Compound	Symmetry	Method	Result
BaO4I2	Ccce	DFT (r2SCAN)	average volume per atom 21.4 Å³ per atom
Ga2SnI6	R3	rVV10	bulk modulus K 14 GPa